First-principles data

We ran LAK on r2SCAN geometries on a Zn atom (bonded to 4 O and 1 H; to 4 O without the defect; 1.79 Å from the defect) at interstitial H (charge -1; as H on metal; nearest metals Zn at 1.7 Å, Zn at 1.8 Å, In at 2.2 Å, Zn at 2.5 Å and In at 3.2 Å) in InGaZnO4 in the amorphous state (remark: such values missed their lab check; a learned potential made the glass; usually not the lowest form at this charge) and found that its ⁶⁷Zn C_Q is 12.2 MHz.